## HfSnS4 (Imma), P(S) (next to 1 Hf and 2 Sn), substituted fraction x = 1/16
PET-OMat-S+D3(BJ) (machine-learned potential) results
substitution energy: 2.25 eV

## HgTeWO6 (P-42_1m), Bi(Te), substituted fraction x = 1/4
PBE results
remark: doubtful
substitution energy: 0.71 eV

## ordered Ge1.5Si1.5N4 (R-3m), C(N) (next to 2 Ge and 2 Si), substituted fraction x = 1/16
SevenNet-0+D3(BJ) (machine-learned potential) results
substitution energy: 2.68 eV

## ordered PtNiSi0.5Ge1.5 (Pm), Zn(Pt) (next to 5 Ge, 4 Ni and 1 Si), substituted fraction x = 1/8
PBEsol results
substitution energy: 1.83 eV

## naquite (FeSi), B(Si), substituted fraction x = 1/16
PET-OMat-S (machine-learned potential) results
substitution energy: 1.49 eV

## MAX-phase Ta2GaC, B(C), substituted fraction x = 1/8
PBEsol results
remark: doubtful
substitution energy: 0.14 eV

## RhCo (P-6m2), Ru substituting for Co, 1 in 18
PBEsol results
substitution energy: 0.05 eV

## ordered In0.75Ga0.25P (P1), Zn(In) (site 3 of 3), substituted fraction x = 1/12
LDA results
remark: doubtful: it includes the strain energy of another functional's geometry
substitution energy: 0.44 eV

## Ta3CN2 (R32), Ti(Ta), substituted fraction x = 1/12
PET-MAD-S 1.6 (machine-learned potential) results
substitution energy: -0.48 eV

## ordered MgGe0.5Si0.5O3 (R3), Bi(Mg) (site 2 of 2), substituted fraction x = 1/8
PET-OMat-S (machine-learned potential) results
substitution energy: 6.83 eV

## ordered CdS0.5Se0.5 (R3m), Sb(Se), substituted fraction x = 1/7
PET-OMat-S (machine-learned potential) results
substitution energy: 2.20 eV

## alpha-CdSO4, In(Cd), substituted fraction x = 1/4
PET-OMat-S (machine-learned potential) results
substitution energy: 0.74 eV

## famatinite-type Cu3AsSe4, Mg(Cu) (site 1 of 2), substituted fraction x = 1/12
PBEsol results
substitution energy: -1.49 eV

## ordered In0.25Ga0.75Te0.5S0.5 (P3m1), As(Te) (site 2 of 2), substituted fraction x = 1/8
revPBE+D3(BJ) results
remark: doubtful: it includes the strain energy of another functional's geometry
substitution energy: 0.88 eV

## In5AlP6 (Pm), Hg substituting for In (site 2 of 5), 1 in 10
WC results
remark: doubtful: it includes the strain energy of another functional's geometry
substitution energy: 1.32 eV

## Mn2Pd3Ni3 (P-4m2), Cu(Mn) (next to 4 Ni and 8 Pd), substituted fraction x = 1/8
PBE results
substitution energy: 0.64 eV

## Ba2ZrTiO6 (P4mm), Sn substituting for Ti, 1 in 4
PET-OMat-S (machine-learned potential) results
substitution energy: 4.50 eV

## TaNbO5 (P2/m), N(O) (next to 2 Nb), substituted fraction x = 1/20
r²SCAN results
remark: doubtful: it includes the strain energy of another functional's geometry
substitution energy: 4.58 eV

## ReMoO6 (P4mm), V substituting for Mo, 1 in 4
PBEsol results
remark: doubtful: it includes the strain energy of another functional's geometry
substitution energy: 0.01 eV

## α-Si3N4, Al(Si) (site 1 of 2), substituted fraction x = 1/12
rSCAN results
remark: doubtful: it includes the strain energy of another functional's geometry
substitution energy: 1.68 eV

## ordered Ta0.5Nb0.5Co2 (F-43m), Zn(Co), substituted fraction x = 1/16
PBE results
remark: doubtful: it includes the strain energy of another functional's geometry
substitution energy: -0.01 eV

## Al2NP (R3m), Si(Al) (4-fold site), substituted fraction x = 1/26
r²SCAN results
remark: doubtful
substitution energy: 0.39 eV

## zinc-blende ZnS (F-43m), In substituting for Zn, 1 in 16
PBEsol results
substitution energy: 1.91 eV

## HfTa2Nb2C5 (Cm), B(C) (next to 3 Nb and 3 Ta), substituted fraction x = 1/15
r²SCAN results
substitution energy: 0.08 eV

## fcc Pd, Ag(Pd), substituted fraction x = 1/27
PBE results
substitution energy: -0.04 eV

## Re2C (P6_3/mmc), Fe(Re), substituted fraction x = 1/16
RPBE results
remark: doubtful: it includes the strain energy of another functional's geometry
substitution energy: 0.96 eV

## CoRhAl6 (P-6m2), Zn(Al) (next to 3 Rh), substituted fraction x = 1/24
PET-OMat-S (machine-learned potential) results
substitution energy: 0.29 eV

## CoNiSi4 (R-3m), Pt(Co), substituted fraction x = 1/4
PBEsol results
substitution energy: 0.73 eV

## Cu2Sb (P4/nmm), Ag substituting for Cu (12-fold site), under -1.5% of biaxial strain in the (001) plane, 1 in 16
PET-OMat-S (machine-learned potential) results
substitution energy: 0.42 eV

## Ti3Ta2Si3 (Ama2), Sb(Si) (site 3 of 3), substituted fraction x = 1/12
SevenNet-0 (machine-learned potential) results
substitution energy: 1.31 eV

## SnGeSi14 (P-42m), Ga substituting for Si (site 5 of 5), 1 in 28
PBE results
substitution energy: 0.35 eV

## Si7C (R3), As substituting for C, 1 in 4
PET-OMat-S (machine-learned potential) results
substitution energy: -1.04 eV